CoPd4Zn intermetallic (P4/mmm, #123) by DFT (r2SCAN) (remark: doubtful: the cell isn't fully relaxed) => density of states within about 0.2 eV of the Fermi level 0.683 states/eV per atom, spin polarisation near the Fermi level -57.22 %, largest spin moment on one atom 2.323 μB, orbital moment of the most magnetic element 0.092 μB
Ta3Ni4 intermetallic (I4/mmm, #139), [100] axis strained uniaxially by -2% by DFT (PBEsol) => density of states within about 0.2 eV of the Fermi level 0.523 states/eV per atom, energy relative to the unstrained cell 2.731 meV/atom, uniaxial stress, positive in tension -2.993 GPa
IrPd2 intermetallic (I4/mmm, #139), under 12 GPa by PBEsol+SOC => density of states within about 0.2 eV of the Fermi level 1.603 states/eV per atom, mean Fermi velocity 3.037 10⁵ m/s
ZrPt5Ag2 intermetallic (I4/mmm, #139), lattice fixed to that of ZrPt5Cu2 by DFT (PBEsol) => density of states within about 0.2 eV of the Fermi level 0.504 states/eV per atom, shear modulus (Hill average) 99.27 GPa, Young's modulus (Hill average) 270.2 GPa, elastic constant C11 433.6 GPa, elastic constant C12 215.3 GPa, elastic constant C13 310.9 GPa
NbMn2Te6 (niobium manganese telluride) (C2/m, #12) by vdW-DF-cx => density of states within about 0.2 eV of the Fermi level 0.524 states/eV per atom, spin polarisation near the Fermi level -27.65 %, largest spin moment on one atom 2.658 μB
AuSnSb (gold tin antimonide) (F-43m, #216) by DFT (r2SCAN) => density of states within about 0.2 eV of the Fermi level 0.334 states/eV per atom, mean Fermi velocity 6.220 10⁵ m/s, shear modulus (Hill average) 9.50 GPa, Young's modulus (Hill average) 27.33 GPa, Poisson's ratio (Hill average) 0.438, longitudinal speed of sound in a polycrystal 3.054 km/s
ordered Sn2.5Si0.5C2 (Cm, #8), under 8 GPa by OFR2 => density of states within about 0.2 eV of the Fermi level 0.318 states/eV per atom
BaZn2Si (Cmcm) by PBEsol+SOC => density of states within about 0.2 eV of the Fermi level 0.338 states/eV per atom
CoNiAl5 intermetallic (R3m, #160) by DFT (PBEsol) => density of states within about 0.2 eV of the Fermi level 0.458 states/eV per atom, spin polarisation near the Fermi level -8.03 %, largest spin moment on one atom 0.514 μB
V2Sn intermetallic (I4/mmm, #139) by DFT-LDA => density of states within about 0.2 eV of the Fermi level 0.714 states/eV per atom, mean Fermi velocity 3.098 10⁵ m/s
NiCuIn intermetallic (Imma, #74), under 4.5 GPa by hybrid DFT (HSE06) => density of states within about 0.2 eV of the Fermi level 0.351 states/eV per atom
SrRhIrGe2 (strontium rhodium iridium germanide) (I-4m2, #119), (110) in-plane biaxial strain of +1.5% by WC => density of states within about 0.2 eV of the Fermi level 0.279 states/eV per atom